Within RPBE//rev-vdW-DF2, the reaction Ru(cod)(CO)3* + O* → Ru(cyclo[CCH2CH2CHCHCH2CH2CH])(CO)3* + OH* on Ru(0001) precovered with 7.5 O per nm² (1.59 nm² cell, cod: 1,5-cyclooctadiene) (remark: the clean surface's cell may differ in width; the clean surface's value is doubtful) is found to have an energy of the transition state less that on the clean surface, both relative to the gas of 1.83 eV.

Within rev-vdW-DF2, the reaction Ir(MeCp)(cod)* + O* → Ir(cyclo[CCH2CH2CHCHCH2CH2CH])(MeCp)* + OH* on Ir(111) precovered with 5.0 O per nm² (1.61 nm² cell, cod: 1,5-cyclooctadiene) (remark: this method missed its lab check on clean surfaces' barriers; the clean surface's cell may differ in width) is found to have an energy of the transition state less that on the clean surface, both relative to the gas of 0.13 eV.

Within rev-vdW-DF2, the reaction N2H4* → NH2NH* + H* on Rh(211) precovered with 1.7 (MeCp) per nm² (1.78 nm² cell) (remark: this method missed its lab check on clean surfaces' barriers; the layer has a lower arrangement that the search missed; the clean surface's cell may differ in width) is found to have an energy of the transition state less that on the clean surface, both relative to the gas of 0.20 eV.